DFT results

r2SCAN+rVV10 gives the reaction Mo(cht)(CO)3 → C10H7MoO3* + H* (by C-H scission; Mo(cht)(CO)3 = tricarbonyl(cycloheptatriene)molybdenum) on bare Ru(0001) (1.01 nm² cell) (remark: not checked against measurements; other bonds change too) a ΔE, separated reactants → adsorbed products, annealed surface of -5.07 eV.